We ran transition-state theory with Eckart tunneling on PBE0-D3(BJ)//ωB97X-D3(BJ) on the gas-phase oxidative addition Cu(hfac) + Si2H6 → Cu(SiH3)2(hfac) (hfac: hexafluoroacetylacetonate) (remark: the same calculation in ωB97M-V missed its lab check on rates; in ωB97M-V at 300 °C it's limited by collisions, so only an upper bound; overstated, as the saddle lies below the reactants; may be far slower at low pressure) and found that its log10 of the bimolecular rate constant in cm³/(molecule·s) at 100 °C (high-pressure limit) is -9.5, its log10 of the bimolecular rate constant in cm³/(molecule·s) at 200 °C (high-pressure limit) is -9.5, its log10 of the bimolecular rate constant in cm³/(molecule·s) at 300 °C (high-pressure limit) is -9.4 and its log10 of the bimolecular rate constant in cm³/(molecule·s) at 400 °C (high-pressure limit) is -9.4.

We ran PBE0-D3(BJ)/SMD//B3LYP-D4 on the aqueous cleavage of the Si-O bond of Si(C2H5)(OH)2-OSiH3 (a cluster model of a low-k film or a silane's monolayer) by water (associative reaction in pure water with 3 more waters included explicitly) (remark: this method missed its lab check) and found that its Gibbs free energy of the reactant complex relative to the separated reactants at 25 °C is 10.0 kJ mol⁻¹, its free energy of the adduct intermediate relative to the isolated reactants at 25 °C is 105.1 kJ mol⁻¹ and its product-complex free energy at 25 °C, referenced to the free reactants is 23.5 kJ mol⁻¹.

We ran PBEsol at r2SCAN's lattice on S on Zn's site in zinc-blende ZnS (F-43m) (charge -1, C1 symmetry) (remark: may depend on the cell's size and k-points) and found that its length of the defect's S-S bond is 2.143 Å.

We ran r2SCAN+rVV10 on bis(ethylcyclopentadienyl)ruthenium adsorbed on a full inhibitor layer of 1-hexyne (bound by BuCCH → C6H9* + ½ H2; 6.3 per nm²), less one molecule per cell, on bare ruthenium(0001) (slab cell with a surface area of 1.57 nm²) (remark: not checked against measurements) and found that its molecular ΔE_ads (negative for binding) is -0.64 eV.

We ran RPBE + a Boltzmann size-effect model on MnP-type rhodium silicide (grain-boundary-free, perfectly rough surfaces (p = 0), orientationally averaged) (remark: not checked against measurements; its bulk resistivity comes from a calculation that missed its lab check) and found that its ρ(295 K) of a square wire, w = h = 5 nm is 254 micro-ohm cm, its ρ(295 K) of a square wire, w = h = 10 nm is 188 micro-ohm cm, its ρ(295 K) of a square wire, w = h = 20 nm is 156 micro-ohm cm and its ρ(295 K) of a square wire, w = h = 50 nm is 137 micro-ohm cm.

We ran rev-vdW-DF2 on CH adsorbed on Ni/Si-terminated NiSi(111) precovered with 10.4 Si per nm² (1.16 nm² cell) and found that its d(C_ads–Si_surf), shortest is 1.92 Å and its carbon–hydrogen bond length in the adsorbate is 1.10 Å.

We ran r2SCAN+rVV10 on a freestanding (0001)-oriented film of wurtzite ZnO (P63mc, 2 cation layers thick) (2×2 periodicity, ion pairs adsorbed at 2 per 36 Å², OH⁻ on the positive side and H⁺ on the negative side) (remark: not checked against measurements; sensitive to the arrangement of H; the k-mesh can miss a band edge) and found that its ionization energy at the positive polar face is 4.14 eV, its ionization potential of the negatively polarized surface is 5.12 eV, its electron affinity (positive polarization face) is 2.29 eV, its depth of the conduction band minimum below the vacuum level of the negative polar face is 3.28 eV and its theoretical VBM–CBM gap (counting any surface states) is 1.85 eV.

When a surface Cu atom (bonded to 9 Cu, and to Si and I of the adsorbate; level with the adsorbate-free surface's top heavy atom) beside reacted SiH2I2 (split into H2ISi (on Cu) and I (on Cu)) on clean (111) surface of copper (areal coverage of 1.14 per square nanometer) is calculated with r2SCAN+rVV10 (remark: other products may be lower), the smallest bond length d(Cu–Cu) is 2.49 Å, the length of the longest copper–copper bond is 2.56 Å, the distance from surface Cu to the bonded Si atom of the adsorbate is 2.38 Å and the distance from surface Cu to the bonded I atom of the adsorbate is 2.75 Å.

When isolated Si adatom on an unsupported hBN monolayer is calculated with DFT-HSE06 (remark: not checked against measurements), the formation energy when neutral (from diamond-structure Si) is 4.08 eV.

When the reaction GeH2* → GeH* + H* (decomposition of an adsorbed fragment; the group's H moves to a surface Si atom that is two bonds from its site) bridging the two atoms of one dimer (Si and Si) on otherwise adsorbate-free Si(001)-(2×1) (lateral cell area of 2.36 nm²) is calculated with transition-state theory on r2SCAN+rVV10 (remark: this method missed its lab check on barriers; the path was followed in a higher electronic state), the log10 of the rate constant in s⁻¹ at 400 °C is 7.5, the log10 of the rate constant in s⁻¹ at 600 °C is 8.8, the log10 of the rate constant in s⁻¹ at 800 °C is 9.6 and the log10 of the rate constant in s⁻¹ at 1000 °C is 10.1.

We ran optB88-vdW on rev-vdW-DF2 geometries on an ordered monolayer of the thiol C10H5F17S (R-SH → RS* + ½ H2, R = 1H,1H,2H,2H-perfluorodecyl) on bare Ta(110) (remark: this kind of calculation missed its lab check) and found that its grafting density σ with minimum energy per molecule (σ = 2.61, 3.26 or 3.72) is 3.26 molecules/nm².

When the band of the symmetric C-H stretch of CH3 bonded to Si (3 modes per cell) at the reacting site after the step O-H* + SiMe3(OEt) → O-SiMe3* + EtOH on amorphous SiO2 with 4.1 OH per nm² (1.5 nm² cell) is calculated with rev-vdW-DF2 (remark: one small patch, and a learned potential made the glass; the product may have lower forms), the mean bond distance of the stretching bonds is 1.103 Å.

We ran ωB97M-V/C-PCM//B3LYP-D4 on the aqueous cleavage of the Si-O bond of SiF3-OSO2OH (a cluster model of SiO2 in sulfuric acid) by OH⁻ (explicit solvation by 3 further H2O, 1 mol dm⁻³ etchant, by an associative mechanism) (remark: this method missed its lab check) and found that its overall free-energy barrier ΔG‡ (25 °C, largest climb from the reactants or any earlier minimum) is 21.3 kJ mol⁻¹ and its log10 of the reaction rate per bond in 1/s from the Eyring equation at 25 °C with 1 M etchant is 9.1.

When the gas-phase dissociative ionization e⁻ + SnMe3(dmp) → SnMe2(dmp)⁺ + CH3 + 2 e⁻ (dmp: 3-dimethylaminopropyl) is calculated with ωB97M-V//ωB97X-D3(BJ) (remark: not checked against measurements), the 0 K thermochemical limit for the reaction is 7.37 eV.

When [CrO₃Cl₂]²⁻(aq) (trigonal bipyramid, spin singlet) is calculated with B3LYP-D4/C-PCM with no outer waters, the zero-point vibrational energy (ZPVE) is 28.9 kJ mol⁻¹ and the coordination number of chromium is 5.

When the gas-phase dissociative ionization e⁻ + Ru(PhEt)(chd) → Ru(chd)⁺ + PhEt + 2 e⁻ (PhEt: ethylbenzene, chd: 1,3-cyclohexadiene) is calculated with ωB97M-V//ωB97X-D3(BJ) (remark: not checked against measurements), the 0 K thermochemical limit for the reaction is 9.22 eV.

When the reaction Ti(CH3CH(CH3)O)2* → Ti(CH3CH(CH3)O)(CH3C(CH3)O)* + H* on Al-terminated Al3Ti(110) is calculated with harmonic transition-state theory on RPBE//rev-vdW-DF2 (remark: the barrier may be too low, as DFT didn't follow the whole path), the log10(k_f/s⁻¹) at 200 °C is 2.1, the log10(k_f/s⁻¹) at 300 °C is 3.8 and the log10(k_f/s⁻¹) at 400 °C is 5.1.

We ran HSE06 ΔSCF on r2SCAN+rVV10 geometries on an O atom (in CHO2; bonded to C, and to Hf of the surface; one of 2 alike) of reacted HCOOH (split into CHO2 (on Hf) and H (on O)) on clean monoclinic HfO₂(-111) slab (areal coverage of 0.76 per square nanometer) (remark: not checked against measurements; other products may be lower) and found that its O 1s binding energy shift relative to O bonded to C in gas-phase HCOOH is -1.18 eV.

When the reaction of MoF₅ with HI to form MoF₄I and HF in the gas phase is calculated with ωB97X-D3(BJ), the d(Mo-F) for the reacting bond of reactant 1 is 1.81 Å, the Mayer bond order of the reacting Mo-F bond in the first reactant is 0.96, the Hirshfeld atomic charge on molybdenum in reactant 1 is 1.08 e, the separation between the H and I atoms of the second reactant's reacting bond is 1.61 Å and the MBO of the reacting H–I bond in reactant 2 is 0.99.

We ran scalar-relativistic r2SCAN on a pair of neutral Zn and Pd atoms in vacuum (energies in the center-of-mass system, classical scattering by the repulsive branch of the lowest state identified) (remark: not checked against measurements) and found that its σ_m at 100 eV is 4.25 Å², its σ_m at 300 eV is 2.68 Å², its σ_m at 1000 eV is 1.46 Å² and its σ_m at 3000 eV is 0.792 Å².

When the F_Si defect 3.1 Å beneath the Ni-terminated (100) surface of δ-Ni₂Si (lattice constants ordered b < a < c) is calculated with BEEF-vdW on rescaled rev-vdW-DF2 geometries (remark: the same calculation in rev-vdW-DF2 missed its lab check on pure metals; the clean slab may be magnetic), the E_sub (F from HF(g) − ½H₂(g), Si to Si(s)) is 3.93 eV.

When an O atom (neighbours Ga at 1.83 Å (which has 4 O), Zn at 1.95 Å (4 O), In at 2.06 Å (5 O); 2.53 Å from the defect) at an O vacancy (charge 0; the missing O was bonded to 1 In and 2 Zn; nearest metals Zn at 1.9 Å, In at 1.9 Å, Zn at 2.3 Å, Ga at 2.8 Å and Ga at 3.0 Å) in InGaZnO₄ (amorphous) (1 eV line broadening, absolute energy scale set by the measured peak of ZnO) is calculated with r2SCAN with a full core hole (remark: not checked against measurements; a learned potential made the glass), the absolute height of the 1st of 4 peaks in the oxygen K-edge absorption spectrum is 0.73 Mb, the σ_abs at O K-edge peak 2 of 4 is 0.79 Mb, the O K-edge XAS peak height (absolute cross section, 3rd of 4 peaks) is 0.93 Mb and the σ_abs at the 4th of 4 O K-edge maxima is 0.35 Mb.

When a pair of neutral La and Bi atoms in vacuum (lowest-energy state found, zero impact parameter, as a function of c.m. collision energy) is calculated with scalar-relativistic MP2 (remark: not checked against measurements; lacks spin-orbit coupling, which matters here), the classical turning point at 1 eV is 2.252 Å, the classical turning point at 3 eV is 2.159 Å, the classical turning point at 10 eV is 1.956 Å, the classical turning point at 30 eV is 1.693 Å and the classical turning point at 100 eV is 1.358 Å.

When the reaction C3H9Si* + H2O → C3H10OSi + H* at a full inhibitor layer of (dimethylamino)trimethylsilane (bound by SiMe3(NMe2) + H* → SiC3H9* + C2H7N; 3.0 per nm²) on hydroxylated m-ZrO₂(-111) surface (4.5 bridging OH/nm²) (slab cell with a surface area of 1.33 nm²) is calculated with HSE06-D3(BJ)//r2SCAN+rVV10 (remark: r2SCAN+rVV10 missed its lab check on layers' densities and losses), the ΔE_rxn (separated reactants → adsorbed products) is -0.13 eV, the net reaction energy with reactants and products at infinite separation is 0.90 eV and the E_des of the gaseous product is 1.03 eV.